Simulation summary

[DFT-PBEsol] Ti₃Cr₂N₅ (C2/m): volume = 8.9 Å³/atom